Simulation summary

Crystal; Space group; Case; Functional; Result
CaSnS3; Pm-3m, #221; at a pressure of 12 GPa; LDA; bulk elastic modulus 122 GPa
C6H4Br2S; P2_1/c, #14; at a pressure of 0.5 GPa; rVV10; directionally averaged hole effective mass (harmonic mean) 2.311 mₑ
LaNi2Sb2; I4/mmm, #139; -; LDA; volume 19.4 Å^3/atom
2H-SnS2; -; -; rev-vdW-DF2; lowest q = 0 optical phonon frequency ν_opt (minus sign if imaginary) 195.6 1/cm